First-principles data

BCl3 adsorbed on α-cristobalite SiO2(101) with 4.9 F per nm² (coverage 0.61 per nm², intact) was studied in r2SCAN+rVV10 (remark: not checked against measurements), where its binding energy to the surface (negative if bound) equals -0.35 eV.
Within ωB97M-V//r2SCAN+rVV10, Ti(OMe)4 adsorbed on Si(100)-(2×1), with one OH and one H on each dimer, and every OH on the same side of the row (coverage 0.85 per nm², intact) (remark: not checked against measurements; counts from the monomer, though the vapour can be largely dimers; at best metastable, as a reacted form is lower in r2SCAN+rVV10) is found to have a binding energy to the surface (negative if bound) of -1.08 eV.
acetic acid adsorbed on bare monoclinic HfO2(001) (coverage 0.95 per nm², intact) was studied in RPBE-D3//r2SCAN+rVV10 (remark: the surface is metastable, as it has a lower form; at best metastable, as a reacted form is lower in r2SCAN+rVV10; a bond of the surface opens), where its binding energy to the surface (negative if bound) equals -1.90 eV.
Within rev-vdW-DF2, 3-hexyne adsorbed on Ru(0001), with a full layer of H in fcc hollows (coverage 0.99 per nm², intact) (remark: not checked against measurements; at best metastable, as a reacted form is lower in r2SCAN+rVV10; a bond of the surface opens) is found to have a binding energy to the surface (negative if bound) of -1.27 eV.
Within HSE06-D3//r2SCAN+rVV10, TaF5 adsorbed on bare α-Al2O3(0001) (coverage 0.73 per nm², intact) (remark: not checked against measurements; counts from the monomer, though the vapour can be largely dimers) is found to have a binding energy to the surface (negative if bound) of -4.44 eV.
Within rev-vdW-DF2//r2SCAN+rVV10, BuSH adsorbed on hydroxylated anatase TiO2(001), with 4.7 terminal OH per nm² (coverage 0.78 per nm², intact) (remark: not checked against measurements; the real surface's reconstruction is left out) is found to have a binding energy to the surface (negative if bound) of -0.72 eV.
Within r2SCAN+rVV10//rev-vdW-DF2, MoCp2Cl2 adsorbed on Mo(110) (remark: the same calculation in rev-vdW-DF2 missed its lab check; some starts fell apart, so it may be short-lived) is found to have a ΔE$_{ads}$ (negative for stable adsorption) of -3.61 eV and an E$_{f}$ (vs. Mo(s), CH$_{4}$(g), HCl(g), H$_{2}$(g)) of 8.55 eV.